Q: What does HSE06 hybrid DFT give for SnMgSb2 (space group I-42d)?
A: The cell volume per atom is 34.6 Å³/atom.

Q: What does r2SCAN meta-GGA give for Al2Ga2SiO8 (space group C2/m)?
A: The cell volume per atom is 9.9 Å³/atom.